Calculated properties

HgSi₃₂C₃₂ in P-3m1 by r2SCAN -> theoretical density 3.59 g cm⁻³, formation energy ΔEcp relative to the most competing phases 37 meV per atom, cohesive energy of the solid 6.31 eV atom⁻¹
Lu₂CrSbO₇ in Imma, temperature: 300 by Boltzmann equation in r²SCAN+U (remark: without scattering by spins) -> average lattice thermal conductivity at 300 K (r2SCAN+U) 2.13 W/m-K, lattice thermal conductivity along the least conductive direction at 300 K (BTE, r2SCAN+U) 1.98 W/m-K, ratio of maximum to minimum directional lattice thermal conductivity at 300 K from the Boltzmann transport equation with r2SCAN+U 1.19
NaNbO₂F₂ in P2₁ by r²SCANh -> magnetic moment 0.00 μB per atom
MgAl₅ in P6₃/mmc by r²SCAN, from the optical spectrum -> conduction-electron plasma energy 9.14 eV
Ra₂Pb in Pnma, (201) surface by r2SCAN -> surface energy γ 0.54 J m-2
SrSnSe2 in R-3m by r2SCAN -> ε∞ 8.23, frequency of the lowest-lying optic mode at the zone centre 36 cm-1, frequency of the highest optical mode at the Γ point (LO–TO splitting included) 189 cm-1, mean infrared-active phonon frequency 39 cm-1
ScRh₃Ga₂ in Cmmm by linear response in r²SCAN -> λe-ph 0.29
CaCdSiS4 in Ama2 by r²SCAN+rVV10 -> maximum thickness-extensional electromechanical coupling k_t² 1.9 %, maximum longitudinal piezoelectric strain coefficient 6.7 pC/N, e33,max 0.38 C/m², highest e31,f of a substrate-clamped film 0.43 C/m², g33,max 69.3 mV m/N, maximum energy harvesting figure of merit e31,f²/ε 2.0 GPa
BaSiC in F-43m by r2SCAN -> magnetic moment 0.17 μB per atom
Tl₃MoNF₅ in P1 by r²SCANh -> cell volume per atom 19.0 A^3/atom
Ir₂Ga₃ in P-4c2 by r2SCAN -> theoretical density 12.70 g cm⁻³, formation energy ΔEcp relative to the most competing phases 85 meV per atom, cohesive energy of the solid 4.97 eV atom⁻¹, DOS at EF 0.46 per eV per atom
CrB-type YGe by r2SCAN -> rms electron velocity at the Fermi level 5.50 10⁵ m/s, a-axis plasma energy ħω_p 2.02 eV, ωp (E ∥ b) 2.98 eV, intraband plasma frequency for c-axis polarisation 5.71 eV
InSBr in P2₁/c, (100) surface by r2SCAN -> surface energy γ 0.02 J m-2
SrAgP in P6₃/mmc by DD-RSH-CAM with spin-orbit coupling -> computed Eg^dir − Eg (DD-RSH-CAM) 0.00 eV
thiogallate-type CdAl₂S₄ by r²SCAN+rVV10 -> theoretical density 3.14 g cm⁻³, formation energy ΔEcp relative to the most competing phases -30 meV per atom, cohesive energy of the solid 4.17 eV atom⁻¹ [experimental value: density 3.04 g/cm³ (defect chalcopyrite, 298 K)]
Sc₇B₁₀S₂ in P-6m2, (10-17) surface by r2SCAN -> surface energy γ 1.87 J m-2